Compound	Case	Theory	Remark	Electronic energy change of the reaction, ΔE [eV]	Reaction free energy ΔG(T = 200 °C, pi = 1 bar for each gas) [eV]	Reaction free energy ΔG(T = 300 °C, pi = 1 bar for each gas) [eV]	Reaction free energy ΔG(T = 400 °C, pi = 1 bar for each gas) [eV]
reaction Mo(acac)3(g) + 27/10 SiH4(g) → Mo(s) + 27/10 SiH3OC(CH3)(CHC(CH3)(O))(g) + 3/10 CO2(g) + 6/5 CH4(g)	acac: acetylacetonate	rev-vdW-DF2	this method missed its lab check, putting depositions too far uphill	-1.06	-1.45	-1.57	-1.70
the reaction 1/2 [RhCl(PF3)2]2(g) + 1/10 Si2H6(g) → Rh(s) + 2 PF3(g) + 1/5 SiCl2(g) + 3/5 HCl(g)	-	r2SCAN+rVV10//rev-vdW-DF2	this method missed its lab check, putting depositions too far uphill	1.63	-0.18	-0.52	-0.86